Computed values

Tl₂In₃GaI₆ (C2/m) | r2SCAN+rVV10 | EFG tensor eigenvalue Vzz for Tl: 1.57 ×10²¹ V/m² | asymmetry parameter of the electric field gradient at Tl: 0.48 | EFG tensor eigenvalue Vzz for Ga: -1.15 ×10²¹ V/m² | asymmetry parameter of the electric field gradient at Ga: 0.23 | unsigned quadrupole coupling constant (QCC) of Ga: 4.76 MHz | highest NQR transition frequency for Ga: 2.40 MHz
Sc₂InSe₄ (Cmcm) | r2SCAN meta-GGA | G-modulus: 29.2 GPa | Young's modulus: 75.0 GPa | transverse contraction ratio: 0.29 | density ρ: 5.19 g/cm³ | K: 58.3 GPa | elastic anisotropy index Aᵁ: 0.87
PtInSi (P4/nmm) | r2SCAN meta-GGA | elastic constant C11: 174 GPa | elastic constant C12: 120 GPa | elastic constant C13: 113 GPa | elastic constant C33: 165 GPa | elastic constant C44: 44.6 GPa | elastic constant C66: 29.9 GPa
Li2Cu2PaTe4 (C2/m) | r2SCAN+rVV10 | dNN(Cu–Te): 2.63 Å | dNN(Li–Cu): 2.85 Å | dNN(Pa–Te): 3.04 Å
Pt₅GeSb (P4/mmm) | r2SCAN meta-GGA (remark: metallic, and in good metals electrons carry most of the heat) | K/μ: 6.94 | speed of longitudinal sound waves: 3.79 km s⁻¹ | sound velocity vT (shear mode): 1.32 km s⁻¹ | average acoustic velocity: 1.50 km s⁻¹ | Debye temperature: 174 K | minimum lattice contribution to the thermal conductivity: 0.54 W/(m·K)
SrMn₃O(PO₄)₃ (P2₁/m) | r2SCAN+U | E_f: -2.52 eV atom⁻¹
Nb3Br8 (R-3m) | HSE06 hybrid DFT | maximum absolute site-projected moment within Nb spheres: 0.18 μB
CaLa₂YBi₄ (P2/m) | r2SCAN+rVV10 | Bi 6p orbital occupancy per atom: 4.0 | centre of gravity of the occupied Bi 6p states with respect to the Fermi energy: -1.31 eV
Co₆BP (C2) | r2SCAN meta-GGA | EFG tensor eigenvalue Vzz for B: 0.44 ×10²¹ V/m² | asymmetry parameter of the electric field gradient at B: 0.31 | unsigned quadrupole coupling constant (QCC) of B: 0.430 MHz | highest NQR transition frequency for B: 0.219 MHz | EFG tensor eigenvalue Vzz for P: -1.96 ×10²¹ V/m² | asymmetry parameter of the electric field gradient at P: 0.82
YCuGa₂ (Cmcm) | r2SCAN meta-GGA | ⟨q_Bader⟩(Y): 1.70 e | ⟨q_Bader⟩(Cu): -0.75 e | ⟨q_Bader⟩(Ga): -0.48 e
Li₅Ni₃Mn₂O₁₀ (P1̄) | r2SCAN+U | ⟨q_Bader⟩(Li): 0.90 e | ⟨q_Bader⟩(Ni): 1.34 e | ⟨q_Bader⟩(Mn): 1.98 e | ⟨q_Bader⟩(O): -1.25 e
ScCrAl₅ (P4/mmm) | r2SCAN meta-GGA | total magnetic moment per atom: 0.00 Bohr magnetons per atom
Ca6Sn2NH (Fm-3m) | r2SCAN meta-GGA | EFG tensor eigenvalue Vzz for H: 0.00 ×10²¹ V/m²
In2GeTe (I-42d) | HSE06 hybrid DFT | theoretical band gap: 0.49 eV
Rb₄CdCl₆ (R3̄c) | HSE06 hybrid DFT | theoretical smallest direct band-gap energy Eg,dir: 5.53 eV | theoretical Eg^SOC: 5.45 eV
Nb₂WTe₆ (C2/m) | r2SCAN+rVV10 (remark: metallic, and in good metals electrons carry most of the heat) | K/μ: 1.77 | speed of longitudinal sound waves: 2.94 km s⁻¹ | sound velocity vT (shear mode): 1.67 km s⁻¹ | average acoustic velocity: 1.85 km s⁻¹ | Debye temperature: 184 K | minimum lattice contribution to the thermal conductivity: 0.39 W/(m·K)